Calculated properties

| Compound | Space group | System | Method | Ionization potential [eV] |
|---|---|---|---|---|
| (11-20) AlInSbAs surface | No. 156 | film thickness 8.6 Å | DFT-HSE06 | 5.45 |